Simulation summary

With DFT-r2SCAN, we obtain for a random alloy of Al2.533Y1.467C3 [R-3m] (remark: The cell didn't keep the structure that is given, since its atoms moved up to 1.5 Å from their sites, so its values are those of a distorted form) an E_f of -0.15 eV per atom. With DFT-r2SCAN, we obtain for InAlN2 [Pmc2_1, orthorhombic] an E_f of -0.83 eV per atom. With r2SCAN+rVV10, we obtain for AgPaCl6 [C2/m, monoclinic] an E_f of -1.80 eV per atom. With r2SCAN+rVV10, we obtain for PbSbS2Cl [P2_1/m, monoclinic] an E_f of -0.67 eV per atom. With r2SCAN+rVV10, we obtain for TiTeSe [P2/m, monoclinic] an E_f of -1.06 eV per atom. With DFT-r2SCAN, we obtain for Hf2Ni5P3 [Cmc2_1, orthorhombic] an E_f of -0.84 eV per atom. With DFT-r2SCAN, we obtain for Ba5Nb4O15 [P-3m1] an E_f of -3.21 eV per atom. With r2SCAN+rVV10, we obtain for PdCrSe4 [C2/m] an E_f of -0.47 eV per atom. Calculations on a random alloy of Zr2Si0.5Ir0.5 [I4/mcm] with DFT-r2SCAN yield an E_f of -0.73 eV per atom. With DFT-r2SCAN, we obtain for YbMn4Al8 [I4/mmm, tetragonal] an E_f of -0.34 eV per atom. With r2SCAN+rVV10, we obtain for a random mixed crystal of As2Te2.667Se0.333 [C2/m, monoclinic] an E_f of -0.02 eV per atom. With DFT-r2SCAN, we obtain for In3AlO6 [R-3] an E_f of -2.19 eV per atom. With DFT-r2SCAN, we obtain for a random mixed crystal of Nb3.833Ti1.167Te4 [I4/m, tetragonal] an E_f of -0.55 eV per atom. With r2SCAN+rVV10, we obtain for a random alloy of Bi1.25Cr0.75S3 [P1] (remark: The cell didn't keep the structure that is given, since its atoms moved up to 1.3 Å from their sites, so its values are those of a distorted form) an E_f of -0.57 eV per atom. Calculations on Ca3GeN3 [R-3, rhombohedral] with DFT-r2SCAN yield an E_f of -0.99 eV per atom. Calculations on Ba2V3O9 [P21] with r2SCAN+U yield an E_f of -2.85 eV per atom.